First-principles data

- trigonal ordered HfTaS2.5Se1.5 [P3m1], Se_S^{×} center (site 5 of 5), 36-atom cell: rVV10 density of states within about 0.4 eV of the Fermi level 0.362 states/eV per atom